tetragonal BrCl2CsPb (100) [P4/mbm], 7.7 Å thick layer / N12-SX / E_vac − E_CBM: 2.67 eV
hexagonal Au15Pt [P-6m2], neutral Au monovacancy (site 1 of 5), supercell size: 32 atoms, chemical potential limit: Pt-rich / GGA-PBEsol / formation energy: 0.51 eV
NbS8Sn3, neutral Nb-on-Sn antisite (site 1 of 2) in a sheet, 36 atoms per supercell / vdW-DF-cx / density of states within about 0.4 eV of the Fermi energy: 0.205 states/eV per atom
tetragonal MgY2 (110) [P4/mmm], 5.2 Å thick layer / GGA-PBEsol / density of states within about 0.2 eV of the Fermi energy: 1.648 states/eV per atom